Calculated properties

* Pt$_2$Al$_3$ intermetallic [P$\bar{3}$m1], free-standing 0.52 nm thick (0001) film, atomic layers: 5, termination: Al on Pt (both surfaces), as-cut outer layer spacing: 0.97 Å: RPBE on rescaled r2SCAN geometries (remark: not checked against measurements) excess energy over the bulk crystal (0 K) 0.502 eV/atom, excess energy per nominal surface area (0 K) 1.28 J/m²
* otherwise hydrogen-covered germanium (001)-(2×1) surface, reaction NH3(g) → NH2* + H* (dissociative adsorption; NH2 goes to the Ge atom and H to the Sn atom) at the two atoms of one dimer (bare Ge and bare Sn), 2.56 nm² simulation cell: transition-state theory on r2SCAN+rVV10 (remark: this method missed its lab check on barriers) log10 of the rate of crossing the barrier in s⁻¹ (from the gas at 1 Torr, per free site, 300 °C) -0.8, log10 of the rate of crossing the barrier in s⁻¹ (from the gas at 1 Torr, per free site, 400 °C) -0.3, log10 of the rate of crossing the barrier in s⁻¹ (from the gas at 1 Torr, per free site, 500 °C) 0.1, log10 of the rate constant of crossing the barrier in s⁻¹ (from the adsorbed state, 300 °C) 0.0, log10 of the rate constant of crossing the barrier in s⁻¹ (from the adsorbed state, 400 °C) 1.8, log10 of the rate constant of crossing the barrier in s⁻¹ (from the adsorbed state, 500 °C) 3.1
* aqueous cleavage of the Hf-O bond of Hf(OH)3-OZr(OH)3 (a cluster model of doped or mixed HfO2) by F⁻, pathway with the entering group first bound to the metal, at 1 M etchant with 3 more explicit waters: LC-ωPBE-D3(BJ)/SMD//B3LYP-D4 (remark: this method missed its lab check; includes the metal's uptake of water; the metal may hold too few waters; forms with a further bridge, which can be much lower, were left out) Gibbs energy of the reactant complex relative to the separated reactants (25 °C) -49.8 kJ/mol, Gibbs energy of the first transition state relative to the separated reactants (Hf-F forms, 25 °C) -30.3 kJ/mol, Gibbs energy of the intermediate relative to the separated reactants (with the bond whole and a new group other than water on the metal, 25 °C) -113.6 kJ/mol, Gibbs energy of the second transition state relative to the separated reactants (Hf-O breaks, 25 °C) -56.1 kJ/mol
* beta-silicon nitride, nitrogen-site vacancy complexed with substitutional germanium on the silicon site, +3 charge state, on the 3-fold coordinated N site (N–Si = 1.73 Å): r²SCAN (remark: such values missed their lab check) initial-state N 1s binding-energy shift from the perfect crystal (mean over 2 atoms 3.8 Å from the defect's centre) 1.98 eV, initial-state N 1s binding-energy shift from the perfect crystal (one atom 4.0 Å from the defect's centre) 2.22 eV
* gallium phosphide, phosphorus antisite on the gallium site, total magnetic moment 0 μB for q = 0 and 1 μB for q = -1: r²SCAN (remark: such values missed their lab check) emission width at 0 K (hole capture at charge -1) 0.18 eV
* Pd adatom on bare AlN(10$\bar{1}$0): transition-state theory on HSE06//r2SCAN+rVV10 with r2SCAN+rVV10's prefactor (remark: the same calculation in r2SCAN+rVV10 missed its lab check on barriers) rate per path of hopping in the easiest direction (25 °C) 4000 s⁻¹, rate per path of hopping in the easiest direction (100 °C) 230000 s⁻¹, rate per path of hopping in the easiest direction (250 °C) 2.3e+07 s⁻¹, rate per path of hopping in the easiest direction (400 °C) 3e+08 s⁻¹
* zincblende SiGe, substitutional silver on the silicon site, an ordered alloy, charge 0, spin 1/2, about Cs symmetry, nucleus: Ge with 3 Si at 2.36 to 2.38 Å and 1 Ag at 2.47 Å, 4.09 Å from the atom with the most spin: HSE06 (remark: not the lowest state that a search found; not HSE06's ground state; may be spin-contaminated; sensitive to the k-mesh; rough, as it's sensitive to the k-mesh; the isotropic part lacks core polarization) isotropic ⁷³Ge hyperfine coupling a -36.7 MHz, axial ⁷³Ge hyperfine coupling b (A∥ = a + 2b) -8.12 MHz
* Si(100)-(2×1), with one Cl on each dimer atom, after 3.4 exchanges per nm² of Cl for F, one impact of a neutral 25 eV Ar atom, incident along the normal, aimed at a point 0.1 Å from the highest Si atom, on a line that passes 0.58 Å from F 1.5 Å above the top and 0.10 Å from Si at the top, slab at 0 K, depths below the host's highest atom, negative above it: r2SCAN molecular dynamics (remark: one trajectory, not a mean) kinetic energy of the slab (at 43.3 fs) 15.79 eV, kinetic energy of the slab (at 63.8 fs) 15.71 eV, kinetic energy of the slab (at 144.5 fs) 4.84 eV, kinetic energy of the slab (at 210.5 fs) 5.31 eV, kinetic energy of the slab (at 240.5 fs) 7.74 eV, kinetic energy of the slab (at 301 fs) 7.17 eV
* Br/Ge(100)-(2×1) with Br-Ge-Ge-Br dimers, etch step (*Ge)2(*GeBr)GeBr + H2O(g) → (*Ge)2GeBr(OH) + *GeHBr (H2O breaking the Ge-Ge dimer bond), lateral cell size: 1.28 nm²: rev-vdW-DF2//r2SCAN+rVV10 (remark: not checked against measurements) adsorption energy before reaction (negative if bound) -0.47 eV, reaction energy (from the separated reactants to the product) 0.97 eV, reaction energy (from the separated reactants to the product, at the best site found) 0.79 eV
* gas-phase reaction PtH$_2$F$_4$ + H$_2$ → PtH$_3$F$_3$ + HF: r2SCAN-D4//ωB97X-D3(BJ) (remark: the same calculation in ωB97M-V missed its lab check on transition metals' reaction enthalpies; a species has a lower, rearranged form; strong spin-orbit coupling is left out) reaction enthalpy at 298 K 179.0 kJ/mol
* HZO [Pc], oxygen-site vacancy complexed with substitutional tungsten on the hafnium site, polar orthorhombic phase, Hf and Zr in alternate (001) planes, charge +1, spin 1/2, on the O site with 2 Hf and 2 Zr at a mean 2.19 Å, about C1 symmetry, nucleus: Zr with 6 O at 2.03 to 2.34 Å, 3.35 Å from the atom with the most spin: DD-PBE0 on HSE06 geometries net spin on the atom (in its Voronoi cell) -0.006 electrons
* monoclinic zirconia [P2$_1$/c], substitutional palladium on the zirconium site, charge +1, spin 1/2, about C1 symmetry, nucleus: Zr with 7 O at 2.05 to 2.36 Å, 2.36 Å from the atom with the most spin: DD-PBE0 on HSE06 geometries (remark: hardly checked against measurements for such a metal; a lower, rearranged state exists; the isotropic part is numerically unsure by about 3 MHz; the isotropic part lacks core polarization) isotropic ⁹¹Zr hyperfine coupling a 6.57 MHz
* pristine Mo(110), ordered monolayer of the thiol C11H25NS (R-SH → RS* + ½ H2, R = 11-aminoundecyl), packing density 4.09 molecules/nm², 2 per supercell: rev-vdW-DF2 (remark: this kind of calculation missed its lab check) monolayer thickness (from the uncoated surface's top atom to the molecules', not counting H) 13.0 Å
* clean (0001)-oriented α-Al$_2$O$_3$ surface, C atom (bonded to 3 H and C) of intact adsorbed HNEtMe, 0.73 nm⁻² coverage: r2SCAN+rVV10 bond length C-H 1.09 Å, bond length C-C 1.51 Å, height above the adsorbate-free surface's top heavy atom 2.9 Å
* bare GaAs(110), etch step *GaF2 + HF(g) → *GaF2-F + H (on 1 As), where F is shared with Ga (HF splitting its H-F bond; once the site has reacted with 2 HF), 1.35 nm² cell: r2SCAN+rVV10 (remark: its k-points omit Γ, so the gap may be too wide) highest occupied level of the slab (before the step, relative to vacuum) -6.06 eV, lowest unoccupied level of the slab (before the step, relative to vacuum) -4.32 eV
* 4H-silicon carbide, substitutional palladium on the silicon site, 4H polytype, charge -1, spin 3/2, on the hexagonal site of Si, about C3v symmetry, nucleus: Si with 4 C at 1.87 to 1.89 Å, 6.18 Å from the atom with the most spin, mean of 3 alike: DD-PBE0 on HSE06 geometries net spin on the atom (in its Voronoi cell) 0.004 electrons
* amorphous In-Zn-O with In:Zn = 1:1, O atom (bonded to 3 In; 3.52 Å from the defect) at interstitial H (charge -1; as a hydroxyl; nearest metals Zn at 2.5 Å, In at 2.6 Å, In at 2.8 Å, Zn at 2.8 Å and In at 3.5 Å): LAK on r2SCAN geometries (remark: such values missed their lab check; a learned potential made the glass; it may ionize in a larger cell; metals trap two of the electrons, and in HSE06 such forms are almost never as stable as charge +1; includes a lasting rearrangement of the glass) quadrupole coupling C_Q of ¹⁷O 5.31 MHz
* OH-terminated α-cristobalite SiO$_2$(101) with 4.9 single Si-OH groups per nm², band of the O-H stretch of hydrogen-bonded OH bonded to Hf and Si (one mode per cell) at the reacting site before the step O-HfCl3* + H2 → O-HfHCl2* + HCl (earlier: HfCl4 binds at O-H and loses Cl as HCl), slab model with a cell area of 1.6 nm²: PBEsol mean length of the stretching bonds 0.998 Å
* aqueous conversion of [WO2(H3SiO4)2(OH)]⁻ (distorted trigonal bipyramidal, singlet, ligand bound by 2 O, protonated at O ×6) to [WO2(H3SiO4)2(OH)(H2O)]⁻ (octahedral, singlet, ligand bound by 2 O, protonated at O ×6), balanced by liquid water; ligand, in any protonation state: silicate: ωB97M-V/SMD//B3LYP-D4 with no outer waters (remark: not checked against measurements) standard Gibbs energy change at 25 °C 10.5 kJ/mol
* reaction Rh(acac)(cod)* → Rh(CH3C(O)CHC(CH2)O)(cod)* + H* on Rh(211) precovered with 4.5 Si per nm², 1.78 nm² cell, acac: acetylacetonate, cod: 1,5-cyclooctadiene: harmonic transition-state theory on rev-vdW-DF2 (remark: this method missed its lab check on clean surfaces' barriers; may be too fast, as any rise to the separated fragments isn't counted) log10 of the forward rate constant in s⁻¹ (200 °C) 7.6, log10 of the forward rate constant in s⁻¹ (300 °C) 8.5, log10 of the forward rate constant in s⁻¹ (400 °C) 9.2, log10 of the reaction probability per collision from the gas (300 °C) 0.0
* COOH on Ru(10$\bar{1}$5) precovered with 1.8 ethylbenzene molecules per nm², 1.69 nm² cell, PhEt: ethylbenzene: r2SCAN+rVV10//rev-vdW-DF2 (remark: the same calculation in rev-vdW-DF2 missed its lab check on clean surfaces; the clean surface's cell may differ in width) change in adsorption energy from the clean surface (positive if weaker) 0.03 eV
* borosilicate glass (BSG) with 4 B atoms per 15 Si atoms (Si$_{30}$B$_8$O$_{72}$ cell), reaction B-O + HCl → B-Cl + H-O of one molecule with one B-O bond, for one 1.36 Å bond taken as typical, with O (linking 1 B and 1 Si at 149°) displaced from the attacked B (3-fold coordinated by O): transition-state theory on r2SCAN+rVV10 (remark: not checked against measurements; the glass is a bond-switching model; the attacked bond doesn't fully break; no tunnelling or back reaction) log10 of the prefactor in s⁻¹ (including the zero-point term, 900 °C) 12.1
* F-on-N substitution close to the Al$_2$O$_3$/GaN(0001) heterointerface, depth 6.2 Å in the GaN, Ga-polar (0001) face against Al$_2$O$_3$, interface 1: TASK (remark: one site in one model; a metastable level in HSE06; the same calculation in HSE06 missed its lab check) transition level above valence band of GaN (+2/+1) 2.66 eV, transition level above valence band of GaN (+1/0) 1.99 eV
* BF$_3$ adsorbate on the clean (110) face of rutile-structured SnO$_2$, coverage 0.78 per nm², reacted: split into BF2 (on O and Sn) and F (on Sn), 1 B-F bond opened: HSE06-D3//r2SCAN+rVV10 (remark: not checked against measurements; depends on the slab's thickness; other products may be lower) reactive adsorption energy from the gas (negative if exothermic) -2.09 eV
* gaseous Fe(OAc)3, name: tris(acetato)iron: binary-encounter-Bethe (BEB) theory on Hartree-Fock orbitals with an ωB97M-V threshold (remark: not checked against measurements) peak total electron-impact ionization cross section 22.3 Å², electron energy at the peak of the ionization cross section 94 eV
* clean TiN(100) slab, surface Ti atom (bonded to 5 N, and to Cl of the adsorbate; level with the adsorbate-free surface's top heavy atom; one of 5 alike) beside reacted WCl6 (split into Cl4W (on N and Ti) and 2 × Cl (on Ti)), 0.86 nm⁻² coverage: r2SCAN+rVV10 (remark: other products may be lower) shortest bond length Ti-N 2.05 Å, longest bond length Ti-N 2.18 Å, bond length Ti-Cl (to the adsorbate) 2.47 Å
* bare WC(0001), ending in W, ordered monolayer of the thiol C18H38S (R-SH → RS* + ½ H2, R = octadecyl), packing density 3.9 molecules/nm², 2 per supercell: BEEF-vdW on rev-vdW-DF2 geometries (remark: this kind of calculation missed its lab check; such changes were mostly too negative) change in work function on coating -2.12 eV
* aluminum antimonide [F$\bar{4}$3m], recoiling Al atom, E$_{recoil}$ = 7.57 eV, single run, T = 0 K, N = 144 atoms, CN = 4 (Sb), PKA direction [0.34 0.92 -1], 49° off the PKA→Sb bond vector, impact parameter b = 1.1 Å to Al 4.2 Å ahead: r2SCAN molecular dynamics distance of the struck atom from its site (at 4.38 fs) 0.32 Å, distance of the struck atom from its site (at 5.94 fs) 0.43 Å, distance of the struck atom from its site (at 7.54 fs) 0.54 Å, distance of the struck atom from its site (at 10.84 fs) 0.76 Å, distance of the struck atom from its site (at 16.18 fs) 1.09 Å, distance of the struck atom from its site (at 23.86 fs) 1.52 Å
* the gas-phase protolysis MoBr4 + HCOOH → Mo(HCOO)Br3 + HBr: ωB97X-D3(BJ) activation entropy at 298 K and 1 bar (from separated reactants, triplet path) -152.0 J/(mol K), zero-point contribution to the activation enthalpy (from separated reactants, triplet path) -8.2 kJ/mol
* acetic acid adsorbed on bare tetragonal W2N(001), of the β-Mo2N type, molecularly adsorbed at 0.68 per nm²: r2SCAN+rVV10 (remark: the surface is metastable, as it has a lower form; at best metastable, as a reacted form is lower in r2SCAN+rVV10) deformation energy of the surface 0.28 eV, deformation energy of the adsorbate 3.87 eV, interaction energy of the deformed adsorbate and surface -6.75 eV, nonlocal dispersion term of the adsorption energy -0.42 eV
* gallium antimonide, hydrogen interstitial defect complexed with an antimony-site vacancy, charge +2, C3v symmetry, local vibrational mode: the 2nd highest of 2, a bend or wag of H across its bond to Ga, 2-fold degenerate: r²SCAN share of the mode's kinetic energy (on the defect's H) 0.98
* Ge dangling bond backed by Si_2Ge, with added Cl, in the interface region of SiO$_2$ on a strain-relaxed Si$_{0.25}$Ge$_{0.75}$(001) substrate, in the Si$_{0.25}$Ge$_{0.75}$, 0.9 Å away from interface 1: HSE06 (remark: one site in one model; the site was built around H, so may be tight; a lower structure may be missing; not checked against measurements) passivation reaction energy (negative if exothermic) exchanging atoms with Cl2 molecules (Fermi level at mid-gap of Si0.25Ge0.75) -1.91 eV, passivation reaction energy (negative if exothermic) from HCl, releasing 1/2 H2 (Fermi level at mid-gap of Si0.25Ge0.75) -0.93 eV